First-principles data

Na (Pm-3n) was studied in DFT-PBE, where its density of states within about 0.2 eV of the Fermi energy equals 0.466 states/eV per atom. Within DFT-PBEsol, a (101̄0)-oriented film of CrPdSb₂ (ca. 7 Å thick) is found to have a density of states within about 0.2 eV of the Fermi energy of 0.550 states/eV per atom, a spin polarisation near the Fermi level of 35.13 % and a maximum local spin moment of 3.009 Bohr magnetons. Within DFT-PBE, the (1 0 0) face of eta2-CuAl (thickness t = 15.9 Å) is found to have a density of states within about 0.2 eV of the Fermi energy of 0.274 states/eV per atom. A (110)-oriented film of Ni₂Ta (t ≈ 11 Å, outermost Ni atoms replaced with Ti) was studied in DFT (LDA), where its density of states within about 0.2 eV of the Fermi energy equals 1.254 states/eV per atom. Within DFT-PBEsol, the (0 0 1) face of W₂Ta (Fmmm) (thickness t = 6.8 Å) is found to have a density of states within about 0.2 eV of the Fermi energy of 0.924 states/eV per atom. Within DFT-PBEsol, the (1 0 0) face of Pb₄AuCo (I422) (thickness t = 6.9 Å) is found to have a density of states within about 0.2 eV of the Fermi energy of 0.592 states/eV per atom. Within DFT (LDA), a (100)-oriented film of WGeSi (ca. 8 Å thick) is found to have a density of states within about 0.2 eV of the Fermi energy of 0.538 states/eV per atom. Within DFT-PBE, the (0 1 0) face of B27 iron monoboride (thickness t = 4.4 Å) is found to have a density of states within about 0.2 eV of the Fermi energy of 0.889 states/eV per atom, a spin polarisation near the Fermi level of -34.60 % and a maximum local spin moment of 1.610 Bohr magnetons. Within DFT-PBEsol, Ga₂PSb (P3m1) is found to have a density of states within about 0.2 eV of the Fermi energy of 0.058 states/eV per atom. Within DFT-PBEsol, the (0 1 0) face of NbTa (Cmmm) (thickness t = 18.6 Å) is found to have a density of states within about 0.2 eV of the Fermi energy of 1.279 states/eV per atom. The (11-20) surface of HfZr3 (P-6m2) (9.5 Å film) was studied in RPBE (remark: doubtful), where its density of states within about 0.2 eV of the Fermi energy equals 0.911 states/eV per atom. Within rVV10, the (001) surface of WGe2 (I4/mmm) (4.1 Å film) is found to have a density of states within about 0.2 eV of the Fermi energy of 1.221 states/eV per atom.